First-principles data

RuCeB2 (Pnma) by r2SCAN meta-GGA → lightness in the CIE L*a*b* color space 76, CIELAB a* 0.00, CIELAB b* 0.00, C* value in CIELAB color space 0.00
orthorhombic Pd$_{6}$Cu$_{2}$Al (Fmmm) by r2SCAN meta-GGA → lightness in the CIE L*a*b* color space 82, CIELAB a* 1, CIELAB b* 6, C* value in CIELAB color space 6
Zn6InGa2 (P4/mmm) by r2SCAN meta-GGA → lightness in the CIE L*a*b* color space 92, CIELAB a* 1, CIELAB b* 1, C* value in CIELAB color space 1
NP-LaPdSn by r2SCAN meta-GGA → lightness in the CIE L*a*b* color space 74, CIELAB a* -4, CIELAB b* 3, C* value in CIELAB color space 5
orthorhombic Rh$_{2}$SiAs (Pmc2$_{1}$) by r2SCAN meta-GGA → lightness in the CIE L*a*b* color space 75, CIELAB a* -2, CIELAB b* 1, C* value in CIELAB color space 3
rhombohedral BiCoSe$_{2}$ (R-3m) by r2SCAN meta-GGA → lightness in the CIE L*a*b* color space 77, CIELAB a* -4, CIELAB b* 0.00, C* value in CIELAB color space 4
tetragonal Mo$_{4}$Al (I4/m) by r2SCAN meta-GGA → lightness in the CIE L*a*b* color space 83, CIELAB a* -1, CIELAB b* 3, C* value in CIELAB color space 3
rhombohedral Pa$_{2}$Os$_{3}$Si (R-3m) by r2SCAN meta-GGA → lightness in the CIE L*a*b* color space 82, CIELAB a* 1, CIELAB b* 0.00, C* value in CIELAB color space 1